* Ca4 In3 Mg1 (R-3m, #166), Ga substitutional on In (Ga_{In}) (14-fold site), sublattice concentration 1/12: rMS-RPBEl (remark: doubtful: it includes the strain energy of another functional's geometry) substitution energy 0.3 eV
* Ba2 Ge1 P2 (P21/c, #14), Sn substitutional on Ge (Sn_{Ge}), sublattice concentration 1/8: r²SCAN substitution energy 0.3 eV
* Mg2RuCoSb2 (C2/c), Cu substituting for Co, 1 in 4: BEEF-vdW (remark: doubtful: it includes the strain energy of another functional's geometry) substitution energy 0.3 eV
* Br2 Nb1 O1, Sb substitutional on Nb (Sb_{Nb}) in a sheet, sublattice concentration 1/8: PBEsol substitution energy 3.9 eV
* Ga1 Na1 Te2 (I-42d, #122), Ge substitutional on Ga (Ge_{Ga}), sublattice concentration 1/8: PBEsol+D3(BJ) (remark: doubtful: it includes the strain energy of another functional's geometry) substitution energy 1.4 eV
* Ge1 Se1 Sn1 Te1 (Cm, #8), Sb substitutional on Se (Sb_{Se}), sublattice concentration 1/9: PBEsol (remark: doubtful) substitution energy 0.9 eV
* S1 Se1 Si1 (P-1, #2), Cl substitutional on S (Cl_{S}), sublattice concentration 1/12: HSE06+D3(BJ) (remark: doubtful: it includes the strain energy of another functional's geometry) substitution energy 1.1 eV
* L12 TaCo3, Al substitutional on Ta (Al_{Ta}), sublattice concentration 1/8: MACE-MPA-0 (machine-learned potential) substitution energy 0.2 eV
* Sc2HfIr9 (P4/mmm), Cu substituting for Ir (site 1 of 4), 1 in 18: PBEsol substitution energy 0.6 eV
* Y2TeS (R3m), I substituting for Te, 1 in 13: HSE06 (remark: doubtful: it includes the strain energy of another functional's geometry) substitution energy 1.5 eV
* Al3 Fe2 Si1 (Fd-3m, #227), Cu substitutional on Al (Cu_{Al}), sublattice concentration 1/12: PBEsol substitution energy 0.5 eV
* Cu2 Ni1 Zn3 (P-3m1, #164), Ag substitutional on Cu (Ag_{Cu}) (site 3 of 3), sublattice concentration 1/12: PET-OMAD-S (machine-learned potential) substitution energy 0.3 eV
* O8 P2 Sr1 Ti1 (C2/c, #15), As substitutional on P (As_{P}), sublattice concentration 1/8: PET-OMat-S (machine-learned potential) substitution energy 4.1 eV
* Al12 W1 (Im-3, #204), Rh substitutional on W (Rh_{W}), sublattice concentration 1/4: MS0 (remark: doubtful: it includes the strain energy of another functional's geometry) substitution energy -1.9 eV
* B2 P1 Sb1 (R3m, #160), Ge substitutional on P (Ge_{P}) (site 2 of 2), sublattice concentration 1/18: r²SCAN (remark: doubtful) substitution energy 0.7 eV
* permingeatite (Cu3SbSe4), Pt substitutional on Sb (Pt_{Sb}), sublattice concentration 1/4: PET-OMat-S (machine-learned potential) substitution energy 0.6 eV
* Pd4In3Al (P4/mmm), Cd substituting for In (next to 1 Al, 5 In and 8 Pd), 1 in 12: MS-B86bl (remark: doubtful: it includes the strain energy of another functional's geometry) substitution energy 0.1 eV
* Al4 Ge2 Y3 (P31m, #157), Ga substitutional on Ge (Ga_{Ge}), sublattice concentration 1/6: PET-OMAD-S (machine-learned potential) substitution energy 0.3 eV
* Al2 Co1 Cu1 Rh2 Ti2 (P-4m2, #115), Ni substitutional on Co (Ni_{Co}), sublattice concentration 1/4: r²SCAN substitution energy 0.2 eV
* LaNi6Ge4 (P-6m2), As substituting for Ge (9-fold site), 1 in 12: r²SCAN substitution energy -0.1 eV
* Cu2 Ti1 (P6/mmm, #191), Nb substitutional on Ti (Nb_{Ti}), sublattice concentration 1/9: r2SCAN+rVV10 substitution energy 0.2 eV
* Pd2 Sn3 (P63/mmc, #194), Ag substitutional on Pd (Ag_{Pd}), sublattice concentration 1/12: PBEsol substitution energy 1.2 eV
* Ag3 Au2 (I4/mmm, #139), Pt substitutional on Ag (Pt_{Ag}) (next to 4 Ag and 8 Au), sublattice concentration 1/15: PBEsol substitution energy 0.2 eV
* Ge1 Ni2 Pt4 Si2 (Pm, #6), Sb substitutional on Si (Sb_{Si}) (site 2 of 2), sublattice concentration 1/8: r²SCAN substitution energy 1.9 eV